{"compound": "one H2O molecule incorporated in a-InGaZnO4 (intact or as two OH groups)", "system": "at a site beside a void where it rests at charge 0 as two hydroxyls, with O bonded to Zn at 2.01 Å, Zn at 2.06 Å, In at 2.20 Å, and O bonded to Ga at 2.02 Å, In at 2.12 Å", "method": "DD-PBE0", "remark": "a learned potential made the glass; not checked against measurements, and a related check on crystals missed; one site in one model", "E_2OH − E_molecule [eV]": -0.17}